{"formula": "MoF6 adsorbed on bare MgO(100)", "case": "coverage 0.71 per nm², intact", "xc": "r2SCAN+rVV10", "remark": "a bond of the surface opens", "closest bonding distance of adsorbate F to surface Mg [Å]": 2.04, "closest bonding distance of adsorbate Mo to surface O [Å]": 1.92, "largest change in d(Mo–F) from the free to the adsorbed molecule [Å]": 0.109}